Calculated properties

- orthorhombic W6MoCr in Cmmm, orthorhombic: r²SCAN elastic modulus c44 170 GPa, elastic modulus c55 136 GPa, elastic modulus c66 139 GPa